Calculated properties

When the etch step (*O)2SiF2 + HF(g) + H2O(g) → (*O)SiF3 + *OH + H2O(g) (HF breaking the Si-O back bond, with H2O as the proton's relay; once the site has reacted with 1 HF) on amorphous SiO2 surface bearing 1.4 free OH groups per square nanometer (at the Si that starts bonded to F at 1.58, F at 1.58, O at 1.59 and O at 1.61 Å, whose 1.61 Å bond breaks, 1.45 nm² cell) is calculated with r²SCAN+rVV10 (remark: one patch of a glass that a learned potential made; one site of one small amorphous model; other bonds change too; the surface is metastable, as it has a lower form), the zero-point correction to the reaction energy (from the separated reactants to the separated products) is 0.08 eV.